r²SCAN+rVV10 on rescaled rev-vdW-DF2 geometries run on Ti in place of one Si atom 1.4 Å below the Si-terminated NiSi2(111) surface (remark: the same calculation in rev-vdW-DF2 missed its lab check on pure metals) finished: energy to replace one silicon atom with titanium using the elemental solids as reservoirs = -0.08 eV, solute segregation energy (zero at the corresponding site 4.6 Å deep, negative where this site is more stable) = 0.39 eV
hybrid DFT (HSE06) run on substitutional N at the O site in a-InGaZnO with In:Ga:Zn = 1:1:2, O position, pre-defect bond distances (Å): 2.04 (In), 2.07 (Zn), 2.10 (Zn), 2.17 (In) (remark: a learned potential made the glass; not checked against measurements, and a related check on crystals missed; a single hole may be bound too weakly; one site in one model) finished: effective two-electron correlation energy (U_eff) = -0.42 eV
r²SCAN+rVV10 on rescaled rev-vdW-DF2 geometries run on subsurface interstitial O under the Si-terminated TaSi2(10-12) surface, 1.0 O atoms/nm², most stable site 2.15 to 4.3 Å deep (remark: the same calculation in rev-vdW-DF2 missed its lab check on pure metals) finished: energy change on absorbing O from H2O(g) and releasing H2(g) (negative if energetically favourable) = 1.71 eV, energy relative to the O adatom = 3.30 eV
r²SCAN+rVV10 run on Si36N22C28H54 model of a-SiCN:H at 39 at% H, reaction Si-H + NH3 → Si-NH2 + H2 of one molecule with one Si-H bond, one representative 1.49 Å bond, attacked Si coordinated by 1 H and 3 C, leaving H by 1 Si (remark: barely checked against measurements; the glass is a bond-switching model; probably about 0.2 eV too low, to judge by coupled cluster on molecules) finished: transition state energy ETS (referenced to the free gas and pristine glass) = 1.66 eV, energy barrier relative to the most stable pre-reaction complex at the bond = 1.76 eV